DFT results

- HfNb3O8 [R-3m]: r2SCAN atomic volume 10 Å³/atom
- ScPtNS [P4/mmm]: PET-OMat-S (machine-learned potential) (remark: without LO-TO splitting) maximum zone-center phonon frequency (no LO-TO splitting) 348 cm-1
- 2H-NbS2: r2SCAN (remark: doubtful: it includes the strain energy of another functional's geometry) E − E(R3m) 0.19 meV/atom
- C2N2Te2 [P212121], at 1 GPa: r²SCAN+D3(BJ) computed E_gap 2.2 eV
- SrCuGe3 [I4mm]: BEEF-vdW atomic volume 21 Å³/atom
- C8H8OSe2 [P-1], at 2 GPa: DD-r²SCANH computed E_gap 3.2 eV
- Cd5S4Se [I4/m], uniaxial strain ε = -1% along [001]: r2SCAN mean transverse normal strain 0.289 %
- Zn4S2SeTe [P3m1], uniaxial strain ε = -2% along [0001]: PBEsol+D3(BJ) computed E_gap 0.3 eV